Computed values

1. Pca2_1 Hf₀.₅Zr₀.₅O₂ (110) slab in vacuum (3 cation layers), spontaneous polarization along c, Hf/Zr/Hf/Zr plane sequence, bare slab: r2SCAN on r2SCAN+rVV10 geometries (remark: not checked against measurements; it may have no barrier to the lower form; only metastable) surface energy (mean of both faces) 1.9 J/m², ΔE_tot w.r.t. the bulk P21/c phase 1538.0 meV per cation, abs. face-to-face vacuum-level offset 0.04 eV
2. substrate-free HfO₂ film 6 cation layers thick, cut parallel to the (001) plane of the monoclinic P21/c crystal, H₂O coverage of 2 per 26 Å² on each side: one-shot HSE06 on r2SCAN+rVV10 orbitals and geometries (remark: the same calculation in r2SCAN+rVV10 missed its lab check) surface energy (mean of both faces, relative to the crystal and free H2O at 0 K) 0.0 J/m², ΔE_ads per H₂O vs. the bare slab (exothermic if negative) -1.299 eV
3. a free-standing (-111) film of 5 cation layers cut from monoclinic (P21/c) ZrO2, with 1 HF taken up on each face per 44 Å² cell: one-shot HSE06 on r2SCAN+rVV10 orbitals and geometries (remark: not checked against measurements) surface energy (mean of both faces, relative to the crystal and free HF at 0 K) 0.4 J/m², relative energy (references: bulk monoclinic P21/c and free HF, 0 K) 116.9 meV per cation, ΔE_ads per HF vs. the bare slab (exothermic if negative) -1.722 eV